{"formula": "ordered Ga0.5Al0.25In0.25P", "sg": "Cm, No. 8", "xc": "PET-OMAD-S (machine-learned potential)", "E_form [eV atom⁻¹]": -0.23}